Computed values

According to SevenNet-l3i5 (machine-learned potential), fluorite-type Al2Au has a bulk modulus of 103 GPa.
According to SevenNet-0 (machine-learned potential), Hf2Ti2NbC2N3 (Imm2) has a bulk modulus of 277 GPa.
At the DFT-PBE level, GaAlB2P4 (P-42m) shows a bulk modulus of 109 GPa.
According to MACE-MPA-0 (machine-learned potential), NiCoGeSi (P21/m) has a bulk modulus of 155 GPa.